Calculated properties

r2SCAN run on low-density amorphous InGaZnO4 (5.24 g/cm³), O atom (bonded to 1 In, 1 Ga and 1 Zn; 3.32 Å from the defect) at an O vacancy holding one H (charge -1; as H on metal; the missing O was bonded to 2 Ga and 1 Zn; nearest metals Ga at 1.8 Å, Ga at 1.9 Å, Zn at 2.4 Å, Zn at 3.1 Å and Zn at 3.3 Å) (remark: not checked against measurements; a learned potential made the glass; metals trap two of the electrons, and in HSE06 such forms are almost never as stable as charge +1; without the cell's charged background, about 0.2 eV higher per unit of positive charge; with the core hole its sign may differ) finished: initial-state O 1s core-level binding energy shift relative to the O average in the defect-free film = -0.20 eV, initial-state ΔBE(O 1s) vs. the same atom without the defect = -0.11 eV